DFT results

- a-Si3N4 surface bearing 4.3 NH2 groups and 4.3 NH groups per nm², reaction [C8H17O3P]H* + Ru(EtCp)2 → [C8H17O3P]Ru(EtCp)* + EtCpH (Ru(EtCp)2 = bis(ethylcyclopentadienyl)ruthenium) at a full inhibitor layer of octylphosphonic acid (bound by OctPO3H2 + NH2* → PC8H18O3* + NH3; 4.3 per nm²), less one molecule per cell,, A = 1.16 nm² per cell: optB88-vdW//r2SCAN+rVV10 (remark: not checked against measurements; from a constrained structure, not a true saddle; its edge-sharing tetrahedra may be unusually reactive; one patch of a glass that a learned potential made; the reference layer relaxed to a lower form; the slab has a lower form) transition-state energy (relative to the separated reactants) 0.95 eV, activation barrier (from the adsorbed state) 1.81 eV
- bare W(110) slab, reaction [C4H9S]* + Hf(OtBu)4 → OtBu* + [C4H9S]Hf(OtBu)3 (Hf(OtBu)4 = tetrakis(tert-butoxo)hafnium) at a full inhibitor layer of butanethiol (bound by BuSH → C4H9S* + ½ H2; 6.1 per nm²), less one molecule per cell,, A = 1.48 nm² per cell: optB88-vdW//r2SCAN+rVV10 (remark: not checked against measurements; from a constrained structure, not a true saddle; the reference layer relaxed to a lower form) transition-state energy (relative to the separated reactants) 7.31 eV, activation barrier (from the adsorbed state) 8.65 eV
- methylated amorphous SiO2 (a model of SiOCH), with 2.8 Si-CH3 and 1.4 OH per nm², reaction O-H* + Ru(tmm)(CO)3 → O-Ru(CO)3(tmm·H)* (Ru(tmm)(CO)3 = tricarbonyl(trimethylenemethane)ruthenium) at a full inhibitor layer of (3-aminopropyl)triethoxysilane (bound by APTES + H* → SiC7H18NO2* + C2H6O; 0.7 per nm²), 1.45 nm² cell: r2SCAN+rVV10 (remark: not checked against measurements; one patch of a glass that a learned potential made; the slab may have a lower form) transition-state energy (relative to the separated reactants) 0.95 eV, activation barrier (from the adsorbed state) 1.61 eV, shift of the transition-state energy by the inhibitor (inhibited less uninhibited surface, each at its best site) 0.50 eV, reaction energy (from the separated reactants to the adsorbed products) -0.12 eV
- bare Pt(111) slab, reaction Hf(NMe2)4 → Hf(NMe2)3* + NMe2* (Hf(NMe2)4 = tetrakis(dimethylamido)hafnium) at a full inhibitor layer of butylphosphonic acid (bound by BuPO3H2 → PC4H10O3* + ½ H2; 4.8 per nm²), less one molecule per cell,, A = 1.67 nm² per cell: r2SCAN+rVV10 (remark: not checked against measurements; a surface atom is drawn up, over an unknown barrier; from a constrained structure, not a true saddle; the reference layer relaxed to a lower form) transition-state energy (relative to the separated reactants) 2.72 eV, activation barrier (from the adsorbed state) 4.07 eV, shift of the transition-state energy by the inhibitor (inhibited less uninhibited surface, each at its best site) 6.11 eV
- a-HfO2 (6.7 OH/nm²), reaction O-[C3H9Si]* + ZnEt2 → O-ZnEt* + [C3H9Si]Et (ZnEt2 = diethylzinc) at a full inhibitor layer of (dimethylamino)trimethylsilane (bound by SiMe3(NMe2) + H* → SiC3H9* + C2H7N; 2.5 per nm²), A = 1.19 nm² per cell: optB88-vdW//r2SCAN+rVV10 (remark: not checked against measurements; one patch of a glass that a learned potential made) transition-state energy (relative to the separated reactants) 1.60 eV, activation barrier (from the adsorbed state) 2.32 eV, reaction energy (from the separated reactants to the adsorbed products) -0.80 eV, reaction energy (from the separated reactants to the separated products) 0.19 eV
- bare Ru(0001) slab, reaction Ru(tmm)(CO)3 → Ru(tmm)(CO)2* + CO* (Ru(tmm)(CO)3 = tricarbonyl(trimethylenemethane)ruthenium) at a full inhibitor layer of diethyl disulfide (bound by Et2S2 → 2 C2H5S*; 2.5 per nm²), A = 1.57 nm² per cell: rev-vdW-DF2//r2SCAN+rVV10 (remark: not checked against measurements; from a constrained structure, not a true saddle; the inhibitors move aside, over an unknown barrier; the top may be a constrained point on the way into the layer) transition-state energy (relative to the separated reactants) 0.75 eV, shift of the transition-state energy by the inhibitor (inhibited less uninhibited surface, each at its best site) 4.09 eV
- a-Al2O3 (7.2 OH/nm²), reaction [C2H3O2]* + MoO2(acac)2 → acac* + [C2H3O2]MoO2(acac)* (MoO2(acac)2 = bis(acetylacetonato)dioxomolybdenum) at a full inhibitor layer of acetic acid (bound by AcOH + OH* → C2H3O2* + H2O; 5.4 per nm²), A = 1.11 nm² per cell: rev-vdW-DF2//r2SCAN+rVV10 (remark: not checked against measurements; a higher saddle may lie on the way; from a constrained structure, not a true saddle; one patch of a glass that a learned potential made; the reference layer relaxed to a lower form; the slab has a lower form) transition-state energy (relative to the separated reactants) 2.14 eV
- bare WC(0001) with W termination, reaction Hf(NMe2)4 → C8H23HfN4* + H* (by C-H scission; Hf(NMe2)4 = tetrakis(dimethylamido)hafnium) at a full inhibitor layer of aniline (bound by aniline → C6H6N* + ½ H2; 3.4 per nm²), A = 0.88 nm² per cell: optB88-vdW//r2SCAN+rVV10 (remark: not checked against measurements; from a constrained structure, not a true saddle; the layer has a lower form) transition-state energy (relative to the separated reactants) 1.04 eV, shift of the transition-state energy by the inhibitor (inhibited less uninhibited surface, each at its best site) 3.99 eV